{"formula": "Ge2S2Sc2Te3", "sg": "Cm, monoclinic", "case": "3 GPa", "xc": "PBE", "me* [m_0]": 0.51}
{"formula": "ScIn3O6", "sg": "R3", "xc": "PBEsol", "me* [m_0]": 0.26}
{"formula": "Ge2SbS2I3", "sg": "Cmcm", "case": "at 0.5 GPa", "xc": "rev-vdW-DF2", "me* [m_0]": 0.21}
{"formula": "AlB4N5", "sg": "R3m, rhombohedral", "case": "(10-10)-plane biaxial strain: +1%", "xc": "GFN1-xTB (tight binding)", "me* [m_0]": 2.87}
{"formula": "MgO6Zn5", "sg": "Cm, monoclinic", "case": "-3% [100] uniaxial strain", "xc": "PBE", "me* [m_0]": 0.19}
{"formula": "Cs2NaYCl6", "sg": "P4/mmm", "case": "at 8 GPa", "xc": "r²SCAN", "me* [m_0]": 0.97}
{"formula": "ordered Ga0.25Al0.75P0.25As0.75", "sg": "Cm, monoclinic", "case": "-0.8% [010] uniaxial strain", "xc": "PBE", "remark": "doubtful", "me* [m_0]": 0.26}
{"formula": "NiO3Zr", "sg": "R3c, rhombohedral", "xc": "r²SCAN", "remark": "doubtful", "me* [m_0]": 5.03}